Computed values

At the HSE06 ΔSCF on r2SCAN+rVV10 geometries level, a surface O atom (bonded to 2 Al, and to V of the adsorbate; accepting an H bond from O; level with the adsorbate-free surface's top heavy atom) beside the adsorbed product of the step O-H* + VOCl3 → O-VOCl2* + HCl on hydroxylated α-Al2O3(0001), with 15.3 bridging OH per nm² (coverage 0.73 per nm²) (remark: its lab check passed, but had no case like this; the product may have lower forms) shows an EB(O 1s) (adsorbate-free surface E_vac = 0, calibrated to one experimental line) of 534.34 eV and an O 1s binding energy shift relative to the substrate peak of 0.19 eV.
At the DD-PBE0 on HSE06 geometries level, Al on Hf's site next to W on Hf's site in HfZrO4 [Pc] (polar orthorhombic phase, Hf and Zr in alternate (001) planes, charge -1, spin 1, about C1 symmetry, nucleus: O with 1 W at 1.98 Å and 2 Zr at 2.03 to 2.12 Å, 1.98 Å from the atom with the most spin) shows an a_iso(¹⁷O) of 1.39 MHz, an A_dip(¹⁷O) (A∥ = A_iso + 2A_dip) of -2.75 MHz, a nuclear quadrupole coupling constant of ¹⁷O of -2.42 MHz and a Voronoi atomic spin population ρ of 0.071 electrons.
According to HSE06 hybrid DFT, Si-site B paired with an O monovacancy in zircon-type HfSiO4 (charge 0, spin 1/2, about Cs symmetry, nucleus: Si with 4 O at 1.62 to 1.63 Å, 3.6 Å from the atom with the most spin) has a Voronoi atomic spin population ρ of 0.003 electrons, a PAW-sphere s spin population of the atom of 0.001 electrons and a site-projected net spin of p character (PAW sphere) of 0.002 electrons.
At the ωB97M-V//ωB97X-D3(BJ) level, the gas-phase formation of MoOBrCl3 and HCl from MoOCl4 and HBr by protonolysis shows an Eckart tunneling correction factor for the highest transition state at 100 °C of 1.1, an Eckart tunneling correction factor for the highest transition state at 200 °C of 1.1, an Eckart tunneling correction factor for the highest transition state at 300 °C of 1 and an Eckart tunneling correction factor for the highest transition state at 400 °C of 1.
According to r2SCAN meta-GGA, an O atom (bonded to 1 In and 3 Zn; 3.00 Å from the defect) at an O vacancy holding one H (charge -1; as H on metal; the missing O was bonded to 1 In and 3 Zn; nearest metals In at 1.5 Å, Zn at 1.8 Å, Zn at 1.9 Å, Zn at 2.2 Å and In at 3.3 Å) in amorphous indium zinc oxide with an atomic In:Zn ratio of 1:3 (remark: not checked against measurements; a learned potential made the glass; it may ionize in a larger cell; metals trap two of the electrons, and in HSE06 such forms are almost never as stable as charge +1; without the cell's charged background, about 0.2 eV higher per unit of positive charge; with the core hole its sign may differ) has an initial-state ΔBE(O 1s) vs. the O mean in the defect-free film of 0.01 eV and an initial-state chemical shift of the O 1s XPS binding energy from the same atom's defect-free value of 0.15 eV.
According to r2SCAN+rVV10//rev-vdW-DF2, AlF3 adsorbed on Pt(111) (remark: the same calculation in rev-vdW-DF2 missed its lab check) has an adsorbate binding energy (negative = attractive) of -1.37 eV and a formation energy relative to Al(s), HF(g) and H2(g) of -5.16 eV.
At the optB86b-vdW on r2SCAN geometries level, Ti migration by the vacancy mechanism in Nb2N [P-31m] (on Nb's site, paired with a vacancy of Nb, rich limits set by the pure elements or spontaneous vacancies, ignoring other compounds) (remark: the same calculation in r2SCAN missed its lab check; diffusion in real samples may be far faster) shows a Nb-rich activation energy for diffusion via equilibrium vacancies of 6.17 eV and a N-rich activation energy for diffusion via equilibrium vacancies of 4.59 eV.
At the rev-vdW-DF2 level, the reaction HI* → H* + I* on Si-terminated tetragonal WSi2(112) precovered with 6.4 I per nm² (1.24 nm² cell) (remark: this method missed its lab check on clean surfaces' barriers; the surface itself rearranges) shows a transition-state energy relative to the adsorbed reactant of 0.59 eV, a reverse activation energy relative to the separately adsorbed products of 1.51 eV, an Ea,app (from the gas-phase reactant) of 0.31 eV and a transition-state destabilization relative to the clean surface, both energies referenced to the gas (positive = less stable) of 0.65 eV.